First-principles data

Formula, System, Functional, Remark, E_z in the film (+z along the out-of-plane polarization) [MV/cm]
a shorted capacitor of polar (Pca21) ZrO2 (001) between Mo(110) electrodes, "8 cation planes thick, bcc Mo strained to fit the film, abrupt single-domain model, polarization counted from cubic fluorite, with 1/2 O removed and 1/2 F added for each outermost cation at its top interface, polarized toward the top interface", RPBE on r2SCAN+rVV10 geometries, not checked against measurements, 0.9
"short-circuited Ir/o-Hf0.5Zr0.5O2/Ir heterostructure (polar Pca2_1 phase, all layers (111)-oriented)", "6 cation planes thick, ordered alloy, fcc Ir strained to fit the film, abrupt single-domain model, polarization counted from cubic fluorite, with 1/2 O removed and 1/2 N added for each outermost cation at its top interface, polarized toward the top interface", RPBE on r2SCAN+rVV10 geometries, not checked against measurements, -2.1
(001)-oriented polar orthorhombic ZrO2 (space group Pca2_1) between short-circuited titanium-terminated TiN(111) electrodes, "8 cation planes thick, rock-salt TiN strained to fit the film, abrupt single-domain model, polarization counted from cubic fluorite, with 1/2 O removed and 1/2 F added for each outermost cation at its top interface, polarized toward the top interface", r2SCAN+rVV10, not checked against measurements, -1.1
metal-ferroelectric-metal stack of (001)-oriented Pca2_1 Hf0.5Zr0.5O2 and Si-terminated CoSi2(001) at zero bias, "8 cation planes thick, ordered alloy, fluorite-type CoSi2 strained to fit the film, abrupt single-domain model, polarization counted from cubic fluorite, with 1/2 O added and 1/2 H added for each outermost cation at its top interface, polarized away from the top interface", PBEsol on r2SCAN+rVV10 geometries, not checked against measurements; the electrode is strained by up to 5.1%; an electrode reconstructed, -3.9